Mn3 Ta1 Zr2 (P4/mmm), keeping the Ti2TaMn3 lattice by r2SCAN -> spin polarization P close to the Fermi level -51.43 %
Al5 Co1 Pt4 (P4/mmm) by LDA (remark: doubtful: the run may have ended in a false, metastable or unconverged electronic or spin state) -> spin polarization P close to the Fermi level -5.15 %, highest spin moment of any atom 0.378 μB
Ni7 Ta1 (Fm-3m), +1.5% uniaxial deformation along [110] by r2SCAN-L (remark: doubtful) -> spin polarization P close to the Fermi level -53.81 %, highest spin moment of any atom 0.816 μB
Nb2 Se8 V1 W1 (Pmm2) by rVV10 (remark: doubtful) -> spin polarization P close to the Fermi level -11.97 %